First-principles data

hexagonal ThIr3B2 (space group P6/mmm) by Meep, on r2SCAN -> extinction ratio of the wire-grid polariser at a wavelength of 248 nm 33.8 dB, wire-grid transmittance T at λ = 248 nm 44 %
Sr2FeMoO6 (space group I4/m) by Meep, on r2SCAN+U -> extinction ratio of the wire-grid polariser at a wavelength of 248 nm 19.1 dB, wire-grid transmittance T at λ = 248 nm 50 %